Calculated properties

[HSE06 on r²SCAN geometries] InGaZnO4 in the amorphous phase, Ga atom (bonded to 4 O; 2.65 Å from the defect) at an O vacancy (charge 0; the missing O was bonded to 1 In, 1 Ga and 1 Zn; nearest metals Zn at 1.7 Å, Ga at 1.7 Å, In at 2.5 Å, Ga at 2.6 Å and In at 2.9 Å) (remark: such values missed their lab check; a learned potential made the glass; includes a lasting rearrangement of the glass): ⁷¹Ga C_Q = 20.0 MHz